We ran PET-OMat-S (machine-learned potential) on FeCoB in Fmmm and found that its V/N is 8.8 Å³/atom.
When Mg2ZnO3 in Pmmm (pressure: 6 GPa) is calculated with MACE-MPA-0 (machine-learned potential), the V/N is 9.5 Å³/atom.